DFT results

- Nb2Sc2CN3 in R-3m, #166: DFT-LDA DOS near E_F (about ±0.2 eV) 0.329 states/eV per atom
- Ru2GeSi in P21, #4: GGA-PBEsol minimum distance from Ge to its nearest neighbors 2.431 angstrom, longest Ge–neighbour distance in the first coordination sphere 2.995 angstrom
- KMn11O17 in R3m: PBE+U largest local spin magnetic moment μ_spin 4.540 μB
- ZrAl2PbO6 in I-42m, #121: GGA-PBE (remark: doubtful: it includes the strain energy of another functional's geometry) E_form -2.57 eV atom⁻¹
- WC-type NbN in P-6m2, #187, -0.75% (11-20) biaxial strain: SevenNet-l3i5 (machine-learned potential) (remark: without LO-TO splitting) highest phonon wavenumber at q = 0 (without LO–TO splitting) 554 1/cm
- cubic SnCsCl3: GGA-PBEsol G_H 10.46 GPa, Hill-averaged Young's modulus 27.69 GPa, C11 59.23 GPa, C12 9.61 GPa, C44 5.34 GPa
- wurtzite AlN in P63mc, +1.5% biaxial strain in the (0001) plane: r2SCAN meta-GGA calculated smallest direct gap 4.560 eV [observed: unstrained AlN (P63mc): band gap 6.02 eV]
- InSc6N7 in R-3m, #166, uniaxial ε_[11-20] = +2.25%, ε_⊥ = 0: GGA-PBE average nearest-neighbor distance 2.266 angstrom, minimum distance from Sc to its nearest neighbors 2.248 angstrom, longest Sc–neighbour distance in the first coordination sphere 2.301 angstrom
- Hf3TiS8 in P2/m: PBE+D3(BJ) volume 20.7 Å³/atom
- LaF3 in Pnma, #62, -0.5% uniaxial strain parallel to [100]: GGA-PBEsol (remark: doubtful) hole effective mass m_h* harmonically averaged over directions 7.227 m_0
- CuCoNb6 in Pm-3, #200, -0.8% uniaxial strain parallel to [001]: SevenNet-l3i5 (machine-learned potential) E(ε) − E(0) 0.575 meV per atom, applied uniaxial stress (σ > 0 for tension) -1.389 GPa
- ReO3-type WO3, -3% uniaxial strain parallel to [110]: r2SCAN meta-GGA (remark: without LO-TO splitting) highest phonon wavenumber at q = 0 (without LO–TO splitting) 642 1/cm
- Mo4W3 in Fmmm, #69, -0.8% (001) biaxial strain: EAM (force field) E(ε) − E(0) 3.239 meV per atom, average in-plane stress (σ_xx + σ_yy)/2 (tensile > 0) -4.180 GPa
- HfTi7Si8 in Pm: PET-MAD-S 1.6 (machine-learned potential) E_form -0.80 eV atom⁻¹
- SnGa2CdO6 in P-6m2, #187: SCAN calculated E_g 0.00 eV
- Ba2RuTaO6 in P4/mmm: LAK volume 13.9 Å³/atom
- Sn5MgO6 in Cm, #8, under 9 GPa pressure: SevenNet-l3i5+D3(BJ) (machine-learned potential) volume 14.2 Å³/atom
- SrCs2GeI6 in P4/mmm, #123, under 1.5 GPa pressure: GGA-PBE cell parameter a 6.105 angstrom, lattice constant c 12.15 angstrom, mass per unit volume 4.354 g/cm3, average nearest-neighbor distance 3.236 angstrom, ⟨d⟩ from the Sr site to its 6 NNs 3.095 angstrom
- Co2NiAl in I4/mmm: rSCAN calculated E_g 0.00 eV
- WTeMo2O12 in I4mm, #107, +2% (001) biaxial strain: GGA-PBE strain along the (001) plane normal -0.478 %
- HfSi7C8 in P3m1: PET-OMAD-S (machine-learned potential) E_form -0.18 eV atom⁻¹
- GaBi in P63/mmc: GGA-PBE (remark: doubtful: it includes the strain energy of another functional's geometry) energy per atom referenced to the CsCl-type structure 11.56 meV per atom
- SrTiO3 in P4/mbm, -1.6% biaxial strain in the (110) plane: GGA-PBEsol strain along the (110) plane normal 1.000 %
- IrRuNb2O8 in Cmmm, #65, +1.5% uniaxial strain parallel to [010]: GGA-PBE total magnetic moment per atom 0.08 μB/atom
- cubic PbTiO3 in Pm-3m, started as Pm-3m: SevenNet-0 (machine-learned potential) structural energy difference relative to the I4/m form 45.08 meV per atom
- WSSe in P-3m1, #164, -1% (0001) biaxial strain: PBE+D3(BJ) cell parameter a 3.182 angstrom, lattice constant c 25.00 angstrom, mass per unit volume 8.938 g/cm3, average nearest-neighbor distance 2.446 angstrom, minimum distance from Se to its nearest neighbors 2.524 angstrom, longest Se–neighbour distance in the first coordination sphere 2.524 angstrom
- Mn2LiNaO4 in P2, #3, -2% uniaxial strain parallel to [001]: GGA-PBEsol hole effective mass m_h* harmonically averaged over directions 0.918 m_0, largest local spin magnetic moment μ_spin 2.983 μB, E(ε) − E(0) 2.355 meV per atom, applied uniaxial stress (σ > 0 for tension) -3.822 GPa
- Ti3ScN4 in Pm-3m, #221: GFN1-xTB (tight binding) G_H 84.56 GPa, Hill-averaged Young's modulus 218.5 GPa, C11 291.7 GPa, C12 117.0 GPa, C44 82.75 GPa, ν_VRH 0.292
- V2NiO6, freestanding sheet, +0.5% equibiaxial in-plane strain: GGA-PBEsol hole effective mass m_h* harmonically averaged over directions 2.556 m_0, largest local spin magnetic moment μ_spin 1.453 μB, E(ε) − E(0) 0.013 meV per atom, avg. in-plane σ_2D (tension > 0) 0.366 N/m
- BaCl2 in Pnma, #62, -2.25% (100) biaxial strain, out-of-plane dimension fixed: GGA-PBEsol (remark: doubtful) hole effective mass m_h* harmonically averaged over directions 1.211 m_0
- Ta in Im-3m: r2SCAN meta-GGA DOS near E_F (about ±0.2 eV) 1.265 states/eV per atom, mean Fermi speed 6.128 10⁵ m/s
- wurtzite AlP in P63mc, #186, -1% uniaxial strain parallel to [1-100]: PBE0 calculated smallest direct gap 3.980 eV [observed: unstrained AlP (F-43m): smallest direct gap 3.6 eV (298 K)]